## Al2Co3Hf (P-3m1)
r²SCAN results
elastic modulus c11: 310 GPa
elastic modulus c12: 90.6 GPa
elastic modulus c13: 90.2 GPa
elastic modulus c33: 319 GPa
elastic modulus c44: 97.9 GPa
elastic modulus c14: 14.1 GPa

## InLa2Ni2 (P4/mbm)
r²SCAN results
elastic modulus c11: 90.2 GPa
elastic modulus c12: 53.7 GPa
elastic modulus c13: 55.6 GPa
elastic modulus c33: 91.2 GPa
elastic modulus c44: 36.4 GPa
elastic modulus c66: 35.1 GPa

## C5H5CuN6O (P21/c)
r2SCAN+rVV10 results
elastic modulus c11: 82.0 GPa
elastic modulus c12: 27.6 GPa
elastic modulus c13: 38.3 GPa
elastic modulus c22: 24.4 GPa
elastic modulus c23: 16.3 GPa
elastic modulus c33: 32.2 GPa

## AsLaSY (R3m)
r2SCAN+rVV10 results
elastic modulus c11: 148 GPa
elastic modulus c12: 43.0 GPa
elastic modulus c13: 61.6 GPa
elastic modulus c33: 129 GPa
elastic modulus c44: 71.1 GPa
elastic modulus c14: 24.2 GPa

## BaTaO2N (P4/mmm)
r²SCAN results
elastic modulus c11: 380 GPa
elastic modulus c12: 110 GPa
elastic modulus c13: 104 GPa
elastic modulus c33: 447 GPa
elastic modulus c44: 132 GPa
elastic modulus c66: 128 GPa

## Ca2GaSn (Amm2)
r²SCAN results
elastic modulus c11: 94.4 GPa
elastic modulus c12: 19.8 GPa
elastic modulus c13: 21.5 GPa
elastic modulus c22: 77.3 GPa
elastic modulus c23: 18.2 GPa
elastic modulus c33: 92.0 GPa

## CaTiGeO5 (C2/c)
r²SCAN results
elastic modulus c46: 39.5 GPa

## C20H22CdN8O6 (P-1)
r2SCAN+rVV10 results
elastic modulus c24: -4.6 GPa
elastic modulus c25: -2.3 GPa
elastic modulus c26: 0.7 GPa
elastic modulus c34: -4.1 GPa
elastic modulus c35: 4.1 GPa
elastic modulus c36: 0.2 GPa